First-principles data

- Hf(OH)2 + Cl⁺ dissociation channel of isolated HfCl(OH)2⁺: ωB97M-V//ωB97X-D3(BJ) (remark: not checked against measurements) dissociation energy (T = 0 K) 11.16 eV
- reaction Sn(OH)⁺(g) → Sn⁺(g) + OH(g): ωB97M-V//ωB97X-D3(BJ) (remark: not checked against measurements) dissociation energy (T = 0 K) 4.07 eV